Computed values

formula	space group	case	method	remark	result	experimental value
chalcopyrite CuBSe2	-	substitutional bismuth on the copper site (Bi_Cu), site fraction 1/10	r²SCAN	-	a 5.439 Å; cell length c 9.467 Å; average distance from the impurity site to the 4 nearest atoms 2.761 Å; volume change per atom 3.583 %	-
CsZn4P2As	P4/mmm	substitutional B impurity at the Zn site, site fraction 1/16	r²SCAN	-	a 4.106 Å; cell length c 10.36 Å; average distance from the impurity site to the 8 nearest atoms 2.570 Å; volume change per atom -1.294 %	-
GaLiK2As2	Cmce, No. 64	substitutional zinc on the gallium site (Zn_Ga), site fraction 1/4	r²SCAN	-	a 12.40 Å; lattice parameter b 15.41 Å; cell length c 6.201 Å; average distance from the impurity site to the 4 nearest atoms 2.588 Å; volume change per atom -0.217 %	-
α-Ta5Si3	-	-	r²SCAN	-	a 6.526 Å; cell length c 11.86 Å	a = 9.88, c = 5.06 Å (β, W5Si3 type)
MoP	P-6m2, No. 187	-	r²SCAN	-	a 3.235 Å; cell length c 3.181 Å	a = 3.23, c = 3.2 Å (WC type)
Sr2LuBiO6	C2/m	-	r²SCAN	-	a 10.18 Å; lattice parameter b 5.908 Å; cell length c 5.932 Å	-
CuAg2FrS2	C2/m, No. 12	-	r²SCAN	-	a 9.586 Å; lattice parameter b 5.914 Å; cell length c 6.573 Å; density 5.050 g/cm³; nearest-neighbor distance averaged over all atoms 2.486 Å; S–neighbour distance averaged over the 3 closest atoms 2.310 Å	-
Sr3Bi2Se6	R-3m	Ge substituting for Bi, 1 in 6	r2SCAN+D3(BJ)	-	a 4.279 Å; cell length c 61.40 Å; average distance from the impurity site to the 6 nearest atoms 2.951 Å; volume change per atom -0.779 %	-
RhY4	I-42d, No. 122	substitutional cobalt on the rhodium site (Co_Rh), site fraction 1/6	GGA-PBEsol	-	a 8.435 Å; cell length c 7.957 Å; average distance from the impurity site to the 4 nearest atoms 2.559 Å; volume change per atom -0.734 %	-
AlZr2Sc	P4/mmm, No. 123	substitutional manganese on the zirconium site (Mn_Zr), site fraction 1/16	GGA-PBEsol	-	a 4.297 Å; cell length c 4.335 Å; average distance from the impurity site to the 12 nearest atoms 2.999 Å; volume change per atom -1.244 %	-
Ta3O7F	Cmmm, No. 65	substitutional sulfur on the oxygen site (S_O) (site 3 of 3), 14.3% S-doped	HSE	-	a 6.665 Å; lattice parameter b 11.54 Å; cell length c 3.787 Å; average distance from the impurity site to the 3 nearest atoms 2.465 Å; volume change per atom 9.708 %	-
Ni2HfMg	P4/mmm, No. 123	-	r²SCAN	-	a 4.397 Å; cell length c 3.041 Å; density 9.043 g/cm³; nearest-neighbor distance averaged over all atoms 2.673 Å; Hf–neighbour distance averaged over the 14 closest atoms 2.850 Å	-
AlNiGe	F-43m, No. 216	substitutional zinc on the nickel site (Zn_Ni), site fraction 1/8	r²SCAN	-	a 5.631 Å; average distance from the impurity site to the 8 nearest atoms 2.551 Å; volume change per atom 2.174 %	-
GaBPSb	P3m1, No. 156	-	r²SCAN	-	a 3.755 Å; cell length c 6.291 Å	-
RhLa3Se2	I4/mmm, No. 139	-	r²SCAN	-	a 4.352 Å; cell length c 17.90 Å; density 6.639 g/cm³; nearest-neighbor distance averaged over all atoms 2.903 Å; minimum distance between any two atoms 2.735 Å	-
Co2UGe2	I4/mmm, No. 139	substitutional copper on the cobalt site (Cu_Co), site fraction 1/10	GGA-PBEsol	doubtful	a 3.973 Å; cell length c 9.643 Å; volume change per atom 0.623 %	-
AlGaCu2S4	I-42m, No. 121	substitutional zinc on the copper site (Zn_Cu), 6.25% Zn-doped	r²SCAN	-	a 5.286 Å; cell length c 10.66 Å; average distance from the impurity site to the 4 nearest atoms 2.329 Å; volume change per atom 1.002 %	-
In2ZnMg5	C2/m, No. 12	-	r²SCAN	-	a 6.259 Å; lattice parameter b 6.261 Å; cell length c 9.266 Å	-
WYN3	R3c, No. 161	-	r²SCAN	-	a 5.544 Å; cell length c 13.78 Å	-
Sc6TeO12	R-3, No. 148	substitutional indium on the scandium site (In_Sc), site fraction 1/12	HSE	-	a 9.268 Å; cell length c 8.747 Å; average distance from the impurity site to the 6 nearest atoms 2.177 Å; volume change per atom 0.751 %	-
PdTe2	P-3m1, No. 164	substitutional antimony on the palladium site (Sb_Pd), site fraction 1/9	r²SCAN	-	a 4.098 Å; cell length c 5.316 Å; average distance from the impurity site to the 6 nearest atoms 2.945 Å; volume change per atom 3.252 %	-
Cu2MgGeTe4	I-42m, No. 121	substitutional cadmium on the copper site (Cd_Cu), site fraction 1/8	r²SCAN	-	a 6.218 Å; cell length c 12.12 Å; average distance from the impurity site to the 4 nearest atoms 2.810 Å; volume change per atom 2.926 %	-
MgAg2Zn	Fm-3m	Ga substituting for Mg, 1 in 8	r²SCAN	-	a 6.410 Å; average distance from the impurity site to the 8 nearest atoms 2.723 Å; volume change per atom -0.544 %	-
Hf2MoRu	P4/mmm	Mn substituting for Ru, 1 in 8	r²SCAN	-	a 3.245 Å; cell length c 6.615 Å; average distance from the impurity site to the 8 nearest atoms 2.783 Å; volume change per atom -0.415 %	-